| compound | symmetry | theory | remark | volume [Å³/atom] |
|---|---|---|---|---|
| RbNa<sub>2</sub>AgO<sub>2</sub> | I4/mmm, tetragonal | MACE-MPA-0 (machine-learned potential) | - | 19.0 |
| Mn<sub>13</sub>Fe<sub>3</sub> | Amm2, orthorhombic | PBEsol | doubtful | 10.5 |